{"formula": "BaRh2Ge2", "sg": "I4/mmm", "xc": "BEEF-vdW", "average DOS within approximately ±0.2 eV of the Fermi level [states/eV per atom]": 0.293}
{"formula": "FeCoScGe2", "sg": "I-4m2, no. 119", "case": "ε_biax = -2.25% in the (001) plane, all other strains zero", "xc": "GGA-PBEsol", "average DOS within approximately ±0.2 eV of the Fermi level [states/eV per atom]": 0.683, "strain-induced change in total energy [meV atom⁻¹]": 16.19, "mean in-plane normal stress in the tension-positive convention [GPa]": -8.192}
{"formula": "Ag2Pt3Zn", "sg": "P4/mmm", "xc": "DFT-LDA", "average DOS within approximately ±0.2 eV of the Fermi level [states/eV per atom]": 0.431}
{"formula": "Au2RaI6", "sg": "I4/mmm, no. 139", "xc": "HSE", "average DOS within approximately ±0.2 eV of the Fermi level [states/eV per atom]": 0.295}
{"formula": "Al4CuPtRh2", "sg": "R-3m, no. 166", "xc": "DFT-LDA", "average DOS within approximately ±0.2 eV of the Fermi level [states/eV per atom]": 0.269}
{"formula": "PdNb8", "sg": "I4/mmm, no. 139", "xc": "DFT-LDA", "average DOS within approximately ±0.2 eV of the Fermi level [states/eV per atom]": 0.909}
{"formula": "Ag2Br3Cl", "sg": "Pm", "xc": "rVV10", "average DOS within approximately ±0.2 eV of the Fermi level [states/eV per atom]": 0.692, "modulus of rigidity (Hill average) [GPa]": 8.03, "VRH-averaged elastic modulus E [GPa]": 21.75, "ν_VRH": 0.354}
{"formula": "RhPdYMg", "sg": "F-43m, no. 216", "xc": "OFR2", "remark": "doubtful: the average over energy may be far from the value at the Fermi level itself, and can even change the other way", "average DOS within approximately ±0.2 eV of the Fermi level [states/eV per atom]": 0.473}
{"formula": "ZnPdY", "sg": "Cmcm, no. 63", "xc": "DFT-LDA", "average DOS within approximately ±0.2 eV of the Fermi level [states/eV per atom]": 0.571}
{"formula": "SnTi2N", "sg": "P6_3/mmc, no. 194", "xc": "GGA-PBEsol", "average DOS within approximately ±0.2 eV of the Fermi level [states/eV per atom]": 0.730, "modulus of rigidity (Hill average) [GPa]": 80.67, "VRH-averaged elastic modulus E [GPa]": 204.4, "elastic tensor component C11 [GPa]": 229.9, "elastic tensor component C12 [GPa]": 70.89, "elastic tensor component C13 [GPa]": 115.6}
{"formula": "V2Se", "sg": "P4/nmm, no. 129", "xc": "DFT-LDA", "average DOS within approximately ±0.2 eV of the Fermi level [states/eV per atom]": 0.819}
{"formula": "RuIr", "sg": "I4_1/amd, no. 141", "xc": "LAK", "average DOS within approximately ±0.2 eV of the Fermi level [states/eV per atom]": 0.937, "mean magnitude of the group velocity on the Fermi surface [10⁵ m/s]": 6.392}
{"formula": "Au5Sr", "sg": "P6/mmm, no. 191", "case": "lattice parameters set to SrPt5 values", "xc": "BEEF-vdW", "average DOS within approximately ±0.2 eV of the Fermi level [states/eV per atom]": 0.410}
{"formula": "CuAu2Mo", "sg": "P4mm, no. 99", "xc": "WC", "average DOS within approximately ±0.2 eV of the Fermi level [states/eV per atom]": 0.555}
{"formula": "Ni3N", "sg": "P6322", "case": "+2.4% biaxial strain in the (10-10) plane, other dimensions held", "xc": "BLYP", "average DOS within approximately ±0.2 eV of the Fermi level [states/eV per atom]": 0.641}
{"formula": "Al3MgBa", "sg": "I-4m2, no. 119", "case": "ε = +2% along [100], all other strain components zero", "xc": "MS-PBEl", "average DOS within approximately ±0.2 eV of the Fermi level [states/eV per atom]": 0.344, "strain-induced change in total energy [meV atom⁻¹]": 2.440, "uniaxial stress σ (positive in tension) [GPa]": 1.577}
{"formula": "YLaCa2", "sg": "P4mm, no. 99", "xc": "WC", "average DOS within approximately ±0.2 eV of the Fermi level [states/eV per atom]": 1.425, "mean magnitude of the group velocity on the Fermi surface [10⁵ m/s]": 1.735}
{"formula": "TiHf3Ge2", "sg": "Fmm2, no. 42", "xc": "rev-vdW-DF2", "average DOS within approximately ±0.2 eV of the Fermi level [states/eV per atom]": 0.434}
{"formula": "Al3W4", "sg": "I4/mmm, no. 139", "xc": "rSCAN", "average DOS within approximately ±0.2 eV of the Fermi level [states/eV per atom]": 0.431}
{"formula": "Ga2Ni4HfY", "sg": "P-6m2, no. 187", "xc": "HISS+SOC", "average DOS within approximately ±0.2 eV of the Fermi level [states/eV per atom]": 0.500}
{"formula": "Al2Pt2LaB", "sg": "P4/mmm, no. 123", "xc": "SCAN", "average DOS within approximately ±0.2 eV of the Fermi level [states/eV per atom]": 0.530}
{"formula": "CuCo2Nb3", "sg": "P-3m1, no. 164", "case": "[11-20] axis strained uniaxially by +1%", "xc": "GGA-PBEsol", "average DOS within approximately ±0.2 eV of the Fermi level [states/eV per atom]": 0.845, "strain-induced change in total energy [meV atom⁻¹]": 0.912, "uniaxial stress σ (positive in tension) [GPa]": 2.049}
{"formula": "Rh4TiAl3", "sg": "P4/mmm, no. 123", "xc": "vdW-DF", "average DOS within approximately ±0.2 eV of the Fermi level [states/eV per atom]": 0.534}
{"formula": "CdBa2SbO6", "sg": "Fm-3m, no. 225", "xc": "r2SCAN+D3(BJ)", "average DOS within approximately ±0.2 eV of the Fermi level [states/eV per atom]": 0.917}